First-principles data

| compound | space group | case | theory | remark | result |
|---|---|---|---|---|---|
| RbKMgCl4 | I4mm | - | PET-OMat-S (machine-learned potential) | - | lowest optical phonon at the zone centre (negative if imaginary) 51.05 cm⁻¹ |
| Cs3Li3Bi2 | R-3m | - | LDA | - | mean electron mass 0.15 electron masses |
| MgCd2Zn2Te5 | R3m | - | LDA | - | calculated band gap 0.81 eV |
| W2VS3Se3 | Cm | - | HSE06+D3(BJ) | doubtful: it includes the strain energy of another functional's geometry | energy of formation -0.82 eV per atom |
| delafossite YCuO2 | R-3m | -1% uniaxial strain along [11-20] | r2SCAN | - | lowest optical phonon at the zone centre (negative if imaginary) 126.7 cm⁻¹; mean electronic relative permittivity 4.641; long-wavelength refractive index (mean over directions) 2.154 |
| WPd2Ag | P4/mmm | - | rMS-RPBEl | - | volume 15.5 Å³ per atom |
| BaCaIrGa | R3m | - | PBEsol | - | resistivity at 300 K 88.2 μΩ cm |
| Ba2ZrFeO6 | Fm-3m | - | r2SCAN | - | energy of formation -2.87 eV per atom |
| Pd2AuZn3 | P4/mmm | at 5 GPa | r2SCAN | - | change in volume -3.044 % |
| YPt2Ag3 | Imm2 | - | PBEsol | - | lowest optical phonon at the zone centre (negative if imaginary) 26.57 cm⁻¹; electron-phonon coupling constant λ 0.295; electrons' mean free path at 300 K 8.895 nm |
| Lu2C3N6 | R32 | (10-10) in-plane biaxial strain of +2.25%, no out-of-plane cell relaxation | PBEsol | - | energy relative to the unstrained cell 12.76 meV/atom; mean in-plane stress, positive in tension 5.815 GPa |
| IrCu2Al4 | Cmmm | - | HSE12s+SOC | - | density of states within about 0.2 eV of the Fermi level 0.207 states/eV per atom |
| V3S2Se3Te | Cm | - | r2SCAN+D3(BJ) | - | density 5.285 g/cm³; mean distance to the nearest neighbour 2.433 Å; lattice constant a 17.20 Å; lattice constant b 3.317 Å; lattice constant c 6.670 Å; β of the conventional cell 106.3 ° |
| Cd2Hg2STe3 | R3m | - | MACE-MPA-0 (machine-learned potential) | without LO-TO splitting | top optical phonon 234 cm⁻¹ |
| ZrWMo2Si8 | P4/mmm | - | HISS | - | density of states within about 0.4 eV of the Fermi level 0.145 states/eV per atom |
| Y6InBiC2 | Fm-3m | - | PBEsol | - | bulk modulus 85 GPa |